Simulation summary

alpha-Al2O3 (R-3c), Si_Al, 1E20 defects/cc, defect charge +1, free-carrier scattering off
functional: r²SCAN + T-matrix and Boltzmann transport
remark: this method missed its lab check on dopants that give free carriers; the defect's scattering is probably a little low
lattice thermal conductivity at 300 K (perpendicular to c): 37.5 W/(m K)
lattice thermal conductivity at 300 K (along c): 39.2 W/(m K)

bixbyite In2O3 (Ia-3), Cr_In, C2-symmetric In site, charge +1, 2 unpaired electrons, no free-carrier scattering, 1e20 defects/cm³
functional: HSE06 (partly with r²SCAN force constants) + T-matrix and Boltzmann transport
remark: the same calculation in r2SCAN missed its lab check on dopants that give free carriers; the defect's scattering is probably a little low; leaves out scattering by the defect's spin or reorientation
lattice thermal conductivity at 300 K (free paths limited by boundaries to 20 nm): 3.55 W/(m K)
lattice thermal conductivity at 300 K (free paths limited by boundaries to 100 nm): 5.80 W/(m K)
lattice thermal conductivity at 300 K (free paths limited by boundaries to 1000 nm): 9.64 W/(m K)

AlN, Ga_Al, neutral defect, directionally averaged
functional: HSE06 (partly with r²SCAN force constants) + T-matrix and Boltzmann transport
remark: the same calculation in r2SCAN missed its lab check
lattice thermal conductivity at 300 K (1e17 defects/cm³): 340 W/(m K)
lattice thermal conductivity at 300 K (1e18 defects/cm³): 334 W/(m K)
lattice thermal conductivity at 300 K (1e19 defects/cm³): 297 W/(m K)
lattice thermal conductivity at 300 K (1e20 defects/cm³): 184 W/(m K)
lattice thermal conductivity at 300 K (1e21 defects/cm³): 71.9 W/(m K)

cubic diamond (C), Cu_C, charge q = 0, 2S = 3
functional: r²SCAN + T-matrix and Boltzmann transport
remark: this method missed its lab check; leaves out scattering by the defect's spin or reorientation
lattice thermal conductivity at 300 K (1e17 defects/cm³): 2320 W/(m K)
lattice thermal conductivity at 300 K (1e18 defects/cm³): 2180 W/(m K)
lattice thermal conductivity at 300 K (1e19 defects/cm³): 1570 W/(m K)
lattice thermal conductivity at 300 K (1e20 defects/cm³): 589 W/(m K)

GaP, Co_Ga, q = -1, S = 3/2, without phonon–carrier scattering, n_def = 1×10²⁰ cm⁻³
functional: HSE06 (partly with r²SCAN force constants) + T-matrix and Boltzmann transport
remark: the same calculation in r2SCAN missed its lab check on dopants that give free carriers; the defect's scattering is probably a little low; leaves out scattering by the defect's spin or reorientation; the change in the bonds probably reaches beyond the atoms calculated
lattice thermal conductivity at 300 K (free paths limited by boundaries to 20 nm): 7.99 W/(m K)
lattice thermal conductivity at 300 K (free paths limited by boundaries to 100 nm): 21.1 W/(m K)
lattice thermal conductivity at 300 K (free paths limited by boundaries to 1000 nm): 52.1 W/(m K)

monoclinic HfO2 (P21/c), Nb on Hf's site, charge +1, no free-carrier scattering, 1e20 defects/cm³, averaged over directions
functional: HSE06 (partly with r²SCAN force constants) + T-matrix and Boltzmann transport
remark: the same calculation in r2SCAN missed its lab check on dopants that give free carriers; the host's anharmonic force constants fit less well than usual
lattice thermal conductivity at 300 K (with only the defect's mass change): 12.6 W/(m K)

diamond-cubic Ge (Fd-3m), Ta on Ge's site, charge -1, 2 unpaired electrons, no free-carrier scattering, 1e20 defects/cm³
functional: HSE06 (partly with r²SCAN force constants) + T-matrix and Boltzmann transport
remark: the same calculation in r2SCAN missed its lab check on dopants that give free carriers; leaves out scattering by the defect's spin or reorientation; from a small supercell, whose images affect the defect strongly
lattice thermal conductivity at 300 K (with only the defect's mass change): 45.4 W/(m K)
lattice thermal conductivity at 300 K (with only the defect's force-constant change): 40.7 W/(m K)

4H-SiC (P6_3mc), Ir_Si, 4H, hexagonal silicon site, +1 charge state, electron-phonon scattering neglected, isotropic average
functional: PBEsol (partly with r²SCAN force constants) + T-matrix and Boltzmann transport
remark: the same calculation in r2SCAN missed its lab check on dopants that give free carriers; the defect's scattering is probably a little low; from a small supercell, whose images affect the defect strongly; the force constants are rough
lattice thermal conductivity at 300 K (1e17 defects/cm³): 419 W/(m K)
lattice thermal conductivity at 300 K (1e18 defects/cm³): 386 W/(m K)
lattice thermal conductivity at 300 K (1e19 defects/cm³): 288 W/(m K)
lattice thermal conductivity at 300 K (1e20 defects/cm³): 131 W/(m K)

wurtzite GaN (P63mc), Mg on Ga's site, charge -1, no free-carrier scattering, 1e20 defects/cm³, averaged over directions
functional: r²SCAN + T-matrix and Boltzmann transport
remark: this method missed its lab check on dopants that give free carriers; the defect's scattering is probably a little low
lattice thermal conductivity at 300 K (free paths limited by boundaries to 20 nm): 18.3 W/(m K)
lattice thermal conductivity at 300 K (free paths limited by boundaries to 100 nm): 44.9 W/(m K)
lattice thermal conductivity at 300 K (free paths limited by boundaries to 1000 nm): 95.1 W/(m K)

zinc-blende AlAs (F-43m), Sb on Al's site, charge +2, no free-carrier scattering
functional: r²SCAN + T-matrix and Boltzmann transport
remark: this method missed its lab check on dopants that give free carriers; the defect's scattering is probably a little low
lattice thermal conductivity at 300 K (1e17 defects/cm³): 100 W/(m K)
lattice thermal conductivity at 300 K (1e18 defects/cm³): 96.7 W/(m K)
lattice thermal conductivity at 300 K (1e19 defects/cm³): 75.7 W/(m K)
lattice thermal conductivity at 300 K (1e20 defects/cm³): 35.2 W/(m K)
lattice thermal conductivity at 300 K (1e21 defects/cm³): 12.6 W/(m K)

c-BAs, Ni_B, q = -1, S = 2/2, without phonon–carrier scattering, n_def = 1×10²⁰ cm⁻³
functional: PBEsol (partly with r²SCAN force constants) + T-matrix and Boltzmann transport
remark: the same calculation in r2SCAN missed its lab check on dopants that give free carriers; leaves out scattering by the defect's spin or reorientation; from a small supercell, whose images affect the defect strongly; sensitive to a small gap between the defect's levels
lattice thermal conductivity at 300 K (with only the defect's mass change): 303 W/(m K)
lattice thermal conductivity at 300 K (with only the defect's force-constant change): 98.2 W/(m K)

diamond cubic Si (Fd-3m), Ga on Si's site, charge -1, no free-carrier scattering
functional: HSE06 (partly with r²SCAN force constants) + T-matrix and Boltzmann transport
remark: the same calculation in r2SCAN missed its lab check on dopants that give free carriers
lattice thermal conductivity at 300 K (1e17 defects/cm³): 174 W/(m K)
lattice thermal conductivity at 300 K (1e18 defects/cm³): 170 W/(m K)
lattice thermal conductivity at 300 K (1e19 defects/cm³): 152 W/(m K)
lattice thermal conductivity at 300 K (1e20 defects/cm³): 102 W/(m K)
lattice thermal conductivity at 300 K (1e21 defects/cm³): 44.4 W/(m K)

InN, Sn_In, q = +1, defect density 1×10²⁰ cm⁻³, without phonon-carrier scattering, orientational average
functional: HSE06 (partly with r²SCAN force constants) + T-matrix and Boltzmann transport
remark: the same calculation in r2SCAN missed its lab check on dopants that give free carriers
lattice thermal conductivity at 300 K (with only the defect's mass change): 132 W/(m K)

β-Si3N4 (P6_3/m), Sn_Si, Sn relaxed into a vacancy–Sn_i-like complex with q = -2, phonon–electron scattering omitted, directional avg.
functional: HSE06 (partly with r²SCAN force constants) + T-matrix and Boltzmann transport
remark: the same calculation in r2SCAN missed its lab check on dopants that give free carriers; the defect's scattering is probably a little low; rough, as it's largely extrapolated to long waves; this method makes the pure crystal's conductivity far too high
lattice thermal conductivity at 300 K (1e21 defects/cm³): 20.7 W/(m K)

ZnInGaO4 (R3m), Y_In, ordered supercell, charge state 0, isotropic average
functional: HSE06 (partly with r²SCAN force constants) + T-matrix and Boltzmann transport
remark: the same calculation in r2SCAN missed its lab check; the real, disordered material conducts heat much less well
lattice thermal conductivity at 300 K (1e17 defects/cm³): 25.4 W/(m K)
lattice thermal conductivity at 300 K (1e18 defects/cm³): 25.4 W/(m K)
lattice thermal conductivity at 300 K (1e19 defects/cm³): 25.3 W/(m K)
lattice thermal conductivity at 300 K (1e20 defects/cm³): 24.8 W/(m K)
lattice thermal conductivity at 300 K (1e21 defects/cm³): 21.2 W/(m K)

wurtzite BeO (P6_3mc), P_O, charge state 0, 1 unpaired electron, isotropic average
functional: PBEsol (partly with r²SCAN force constants) + T-matrix and Boltzmann transport
remark: the same calculation in r2SCAN missed its lab check; leaves out scattering by the defect's spin or reorientation; the change in the bonds probably reaches beyond the atoms calculated; from a small supercell, whose images affect the defect strongly; rough, as an atom is too loosely held to be harmonic
lattice thermal conductivity at 300 K (1e17 defects/cm³): 370 W/(m K)
lattice thermal conductivity at 300 K (1e18 defects/cm³): 360 W/(m K)
lattice thermal conductivity at 300 K (1e19 defects/cm³): 295 W/(m K)
lattice thermal conductivity at 300 K (1e20 defects/cm³): 124 W/(m K)
lattice thermal conductivity at 300 K (1e21 defects/cm³): 23.8 W/(m K)

β-Ga2O3 (C2/m), As_Ga, 1×10²⁰ cm⁻³ defects of charge +2 on octahedral gallium sites, free-carrier scattering omitted, a axis longest and b shortest
functional: r²SCAN + T-matrix and Boltzmann transport
remark: this method missed its lab check on dopants that give free carriers; the defect's scattering is probably a little low
lattice thermal conductivity at 300 K (along a): 13.4 W/(m K)
lattice thermal conductivity at 300 K (along b): 21.1 W/(m K)
lattice thermal conductivity at 300 K (perpendicular to a and b): 17.3 W/(m K)

InP, O_P, +1 charge state, excluding phonon scattering by free carriers
functional: HSE06 (partly with r²SCAN force constants) + T-matrix and Boltzmann transport
remark: the same calculation in r2SCAN missed its lab check on dopants that give free carriers; the defect's scattering is probably a little low; the change in the bonds probably reaches beyond the atoms calculated
lattice thermal conductivity at 300 K (1e17 defects/cm³): 71.7 W/(m K)
lattice thermal conductivity at 300 K (1e18 defects/cm³): 71.1 W/(m K)
lattice thermal conductivity at 300 K (1e19 defects/cm³): 66.6 W/(m K)
lattice thermal conductivity at 300 K (1e20 defects/cm³): 45.7 W/(m K)
lattice thermal conductivity at 300 K (1e21 defects/cm³): 21.0 W/(m K)

zinc-blende GaAs (F-43m), La on Ga's site, neutral, La relaxed off the site, 1e20 defects/cm³
functional: r²SCAN + T-matrix and Boltzmann transport
remark: this method missed its lab check; rough, as an atom is too loosely held to be harmonic
lattice thermal conductivity at 300 K (free paths limited by boundaries to 20 nm): 4.88 W/(m K)
lattice thermal conductivity at 300 K (free paths limited by boundaries to 100 nm): 8.39 W/(m K)
lattice thermal conductivity at 300 K (free paths limited by boundaries to 1000 nm): 12.0 W/(m K)

MgO, Ni_i, with 1 × 10²⁰ cm⁻³ of charge-neutral defects
functional: PBEsol (partly with r²SCAN force constants) + T-matrix and Boltzmann transport
remark: the same calculation in r2SCAN missed its lab check; rough, as an atom is too loosely held to be harmonic
lattice thermal conductivity at 300 K (with only the defect's force-constant change, as if it had no mass): 31.5 W/(m K)

tetragonal GeO2, Sb_Ge, +1 charge state, excluding phonon scattering by free carriers, isotropic average
functional: r²SCAN + T-matrix and Boltzmann transport
remark: this method missed its lab check on dopants that give free carriers; the defect's scattering is probably a little low
lattice thermal conductivity at 300 K (1e17 defects/cm³): 53.5 W/(m K)
lattice thermal conductivity at 300 K (1e18 defects/cm³): 53.5 W/(m K)
lattice thermal conductivity at 300 K (1e19 defects/cm³): 52.9 W/(m K)
lattice thermal conductivity at 300 K (1e20 defects/cm³): 48.5 W/(m K)
lattice thermal conductivity at 300 K (1e21 defects/cm³): 32.4 W/(m K)

rutile SnO2, Zn_Sn, -2 charge state, excluding phonon scattering by free carriers, isotropic average
functional: r²SCAN + T-matrix and Boltzmann transport
remark: this method missed its lab check on dopants that give free carriers; the defect's scattering is probably a little low; the change in the bonds probably reaches beyond the atoms calculated
lattice thermal conductivity at 300 K (1e17 defects/cm³): 47.1 W/(m K)
lattice thermal conductivity at 300 K (1e18 defects/cm³): 47.0 W/(m K)
lattice thermal conductivity at 300 K (1e19 defects/cm³): 46.1 W/(m K)
lattice thermal conductivity at 300 K (1e20 defects/cm³): 39.2 W/(m K)
lattice thermal conductivity at 300 K (1e21 defects/cm³): 20.8 W/(m K)

AlSb, H_i, 1E20 defects/cc, defect charge -1, free-carrier scattering off
functional: PBEsol (partly with r²SCAN force constants) + T-matrix and Boltzmann transport
remark: the same calculation in r2SCAN missed its lab check on dopants that give free carriers; the defect's scattering is probably a little low
lattice thermal conductivity at 300 K (with only the defect's force-constant change, as if it had no mass): 23.4 W/(m K)

wurtzite ZnO (P63mc), Y on Zn's site, charge +1, no free-carrier scattering, 1e20 defects/cm³
functional: r²SCAN + T-matrix and Boltzmann transport
remark: this method missed its lab check on dopants that give free carriers; the defect's scattering is probably a little low
lattice thermal conductivity at 300 K (perpendicular to c): 31.1 W/(m K)
lattice thermal conductivity at 300 K (along c): 30.1 W/(m K)